Simulation summary

* Al2Hf3 in P4/mbm: r2SCAN meta-GGA net magnetic moment μ 0.00 μB per atom
* TiOF in P4/mmm: DFT (PBEsol) frontier d-band width W 7.52 eV, maximum hopping amplitude t_max of the frontier d bands 0.605 eV, spread of the on-site energies of the frontier d orbitals 2.52 eV
* LiMgH3 in R3c: r2SCAN meta-GGA piezoelectric d coefficient for hydrostatic loading 5.2 pC/N, minimum principal strain per unit electric field along the polar axis 1.5 pC/N, max. piezoelectric shear coefficient d_shear 1.2 pC/N, maximum thickness-shear mode (TSM) coupling k² 0.1 %
* MnS in P63/mmc: HSE06 hybrid DFT calculated band gap 2.21 eV
* WOBr3 in Immm: r²SCAN+rVV10 volume per atom 25.2 Å³ per atom
* LiMg2In2 in R-3m: r²SCAN+rVV10 heat of formation -0.10 eV per atom
* Sr2AgPI2 in P63/mmc: r²SCAN+rVV10 calculated band gap 1.27 eV
* BaTaS3 in P63/mmc: r2SCAN meta-GGA minimum plasma frequency over polarization directions 1.55 eV, α_sol (flat surface) 70 %, plasmonic quality factor −ε_1/ε_2 at 633 nm 0.00, R(633 nm) 25 %, visible light transmittance of a film 10 nm thick 57 %